Calculated properties

According to r²SCAN, magnesium cobaltite (MgCo2O4) (space group Cmcm) has a net moment of 0.00 μB per atom.